Calculated properties

[rev-vdW-DF2//r²SCAN+rVV10] amorphous HfO2 with 6.7 OH per nm², inhibitor layer of FC6H4NH2 (bound by FC6H4NH2 + OH* → C6H5NF* + H2O), 1.19 nm² cell (remark: r2SCAN+rVV10 missed its lab check on layers' densities and losses; one patch of a glass that a learned potential made): saturation uptake per unit area, until sites run out or further molecules gain over 0.5 eV less than the first = 4.2 molecules per nm²